DFT results

crystal	symmetry	system	functional	remark	result
coherently strained Al on Rh(111)	-	-	rev-vdW-DF2	the same calculation in r2SCAN+rVV10 missed its lab check on wetting	film growth energy per atom for ML 1 with unstrained bulk metal as the reference (negative sign = wetting) -1.02 eV; film growth energy per atom for monolayer 2, referenced to the relaxed bulk metal -0.15 eV; film growth energy per atom for monolayer 3, referenced to the relaxed bulk metal 0.13 eV; surface energy change Δγ at 1 ML, with the film metal referenced to its bulk -2.60 J/m^2; mean adatom binding energy in the first ML, gas-phase atom reference (positive = bound) 4.37 eV; energy cost per atom of placing the first monolayer in the second layer, with the substrate's top layer above it -0.68 eV
amorphous Ta2O5 with 4.7 OH per nm²	-	reaction O-H* + Ru(EtCp)2 → O-Ru(EtCp)* + EtCpH (Ru(EtCp)2 = bis(ethylcyclopentadienyl)ruthenium) at a full inhibitor layer of trimethoxy(propyl)silane (bound by Si(nPr)(OMe)3 + H* → SiC5H13O2* + CH4O; 1.6 per nm²), less one molecule per cell,, 1.27 nm² cell	r²SCAN+rVV10	not checked against measurements; one patch of a glass that a learned potential made; the slab has a lower form	final-state energy with products adsorbed, relative to reactants at infinite separation -0.51 eV; reaction energy including product desorption, relative to the separated reactants 1.53 eV
fluorinated α-Al2O3(0001), with 10.2 F per nm²	-	reaction Al* + pyridine(g) → Al(py)* (py = pyridine) at a top Al atom (originally bonded to 3 F and 3 O), in a rebuilt form of the surface, 1.37 nm² cell	rev-vdW-DF2//r²SCAN+rVV10	not checked against measurements; a state may be metastable; the starting site has a lower form; the surface has many rebuilt forms, and lower ones may exist	reaction energy of ligand uptake -2.27 eV
CH3C(CH2)CH3* → CH3C(CH)CH3* + H* on Ru(0001)	-	-	RPBE//rev-vdW-DF2	not checked against measurements	reaction energy with each species adsorbed separately -0.33 eV
diamond cubic Si	No. 227	Pd_i center, μ_i = μ_i(pure element) for every species	r²SCAN with HSE06 band edges	a lower state may be missing; not checked against measurements	defect formation energy at mid-gap 0.76 eV; preferred defect charge q with the electron chemical potential at mid-gap 0.00 e
m-HfO2	-	N_O center, charge +2, spin 1/2, on the O site with 3 Hf at a mean 2.08 Å, about C1 symmetry, nucleus: Hf with 6 O at 2.05 to 2.23 Å and 1 N at 2.24 Å, 2.24 Å from the atom with the most spin	HSE	-	∫(ρ↑ − ρ↓) dV over the atom's Voronoi cell -0.005 electrons; p-orbital spin population in the atom's PAW sphere -0.001 electrons; integrated d spin density inside the atomic PAW sphere -0.006 electrons
a-InGaZnO (In:Ga:Zn = 1:1:4)	-	Zn atom (bonded to 5 O; 3.38 Å from the defect) at interstitial H (charge -1; as H on metal; nearest metals Zn at 1.7 Å, In at 1.8 Å, Zn at 2.6 Å, Ga at 3.2 Å and Zn at 3.2 Å)	r²SCAN	not checked against measurements; a learned potential made the glass; usually not the lowest form at this charge; without the cell's charged background, about 0.2 eV higher per unit of positive charge; with the core hole its sign may differ	initial-state Zn 1s core-level binding energy shift relative to the Zn average in the defect-free film -0.46 eV; Zn 1s binding energy shift in the initial-state approximation, relative to the same atom without the defect -0.40 eV
fragmentation of gaseous Rh(OAc)3 into Rh(OAc)2 and OAc⁻ upon electron capture	-	-	r²SCAN-D4//ωB97X-D3(BJ)	not checked against measurements	thermodynamic threshold energy at 0 K 0.19 eV
(0001) face of 4H-SiC with a single hydrogen atom on every outermost silicon	-	reaction Si-H* + HfCl4 → Si-Cl* + HfHCl3, surface cell area 0.98 nm², p = 10 Pa	transition-state theory on ωB97M-V//r²SCAN+rVV10	r2SCAN+rVV10 missed its lab check on sticking probabilities; on the hexagonally stacked one of this polytype's two terraces; other bonds change too	log10 of the reverse rate constant in s⁻¹ at 250 °C 7.4
the reaction (CH3)2NNH2* → N(CH3)2* + NH2* on Ir(111)	-	-	r²SCAN+rVV10//rev-vdW-DF2	the same calculation in rev-vdW-DF2 missed its lab check	forward barrier E_a,fwd, referenced to the adsorbed reactant 0.29 eV; TS energy vs. gas-phase reactant -1.91 eV
single Rh adatom on a free-standing pristine InSe monolayer	-	saddle-point geometry for through-sheet diffusion	r²SCAN+rVV10	-	d_⊥ from the sheet mid-plane 1.83 Å; QTAIM charge of Rh -0.20 e; site-projected moment of Rh (Hirshfeld scheme) 0.60 μB; total spin moment of the cell 1 μB; closest Rh–In distance 2.47 Å; closest Rh–Se distance 2.51 Å
amorphous In-Ga-Zn oxide (In:Ga:Zn = 1:2:1)	-	O atom (neighbours Ga at 1.86 Å (which has 5 O), Zn at 1.88 Å (4 O), In at 2.20 Å (5 O); 3.08 Å from the defect) at an O vacancy (charge 0; the missing O was bonded to 3 In; nearest metals In at 1.8 Å, In at 2.0 Å, In at 2.6 Å, Ga at 3.4 Å and Ga at 4.0 Å)	HSE06 on r²SCAN geometries	such values missed their lab check; a learned potential made the glass; includes a lasting rearrangement of the glass	¹⁷O quadrupole coupling constant (C_Q) 3.91 MHz; electric field gradient asymmetry parameter 0.83